Ba2 Cu1 N2 in I4/mmm was studied in PBEsol, where its electron-phonon resistivity at 300 K equals 43.3 μΩ cm.
C2 Mo3 N2 Nb1 in P-3m1 was studied in r²SCAN, where its volume equals 10.4 Å3/atom.
Pt5 Rh1 in Cmmm (biaxially strained by -1.5% in the (010) plane) was studied in rMGGAC, where its density of electronic states g(E) within roughly 0.2 eV on either side of the Fermi level equals 1.717 states/eV per atom.
Within HSE06, bismuth oxyselenide (Bi₂O₂Se) in I4/mmm (biaxially strained by +2% in the (100) plane) is found to have a frequency of the lowest Γ-point optical mode (negative values denote imaginary frequencies) of -46.25 1/cm.
Within HSE06, Au5Ag in P4/mmm (remark: doubtful: it includes the strain energy of another functional's geometry) is found to have an E_f of -0.01 eV atom⁻¹.
Within PBEsol, Cu1 P3 Si2 in Imm2 is found to have an E_f of -0.23 eV atom⁻¹.
Within PBEsol, LiCd2InTe2Se2 in Fmm2 is found to have a bulk modulus B of 36 GPa.
Within vdW-DF2, Pb2 S5 Te2 Zn5 in R3m is found to have a volume of 28.9 Å3/atom.